MgB2C2 (#58), (0 0 1) surface plane, 9.7 Å thick film / HSE06 / calculated bandgap 2.10 eV
ZnInPS (R3m), (11-20) surface, 16.0 Å film / HSE06 / calculated bandgap 2.14 eV
KGaSe2 (#15), (0 0 1) surface plane, 10.7 Å thick film / HSE06 / calculated bandgap 3.47 eV
AgInSe2 (Pna21) / r2SCAN / calculated bandgap 0.49 eV [observed: AgInSe2 (I-42d): band gap 1.18 eV]
InGa4AlAs6 (P3) / r2SCANh / calculated bandgap 1.26 eV
SrLa2Ag (P4mm), (110) surface, 5.3 Å film / v2-sregTM / calculated bandgap 0.00 eV
BaMgAuGa2 (#44) / HSE06 / calculated bandgap 0.00 eV
HfZrC (P3m1), (11-20) surface, 4.9 Å film / HSE06 / calculated bandgap 0.00 eV
Sn2Ge3C (#156), (11-20) surface plane, 3.9 Å thick film / HSE06 / calculated bandgap 0.86 eV
KScSeS (#12) / DD-PBE0 / calculated bandgap 2.55 eV
CaWO4 (#141), (1 0 0) surface plane, 3.7 Å thick film / r2SCAN+rVV10 / calculated bandgap 5.16 eV
Au8Ag3Al2 (#65), (0 1 0) surface plane, 22.4 Å thick film / HSE12 / calculated bandgap 0.00 eV